Calculated properties

At the PBEsol+DMFT level, Co2NiAl3 [Cmmm] shows a largest long-lived d-shell local moment in the paramagnetic state of 0.281 Bohr magnetons, a maximum instantaneous local moment of a d shell of 1.337 Bohr magnetons and a mass enhancement m*/m of 1.482.